Task: estimate the DFT-PBEsol result for trigonal Au7Cu2 [P-31m].
Answer: atomic volume 15.9 Å^3/atom

Q: What does GFN1-xTB (tight binding) give for NbW3SSe7 [P3m1] (at 1.5 GPa)?
A: The atomic volume is 17.8 Å^3/atom.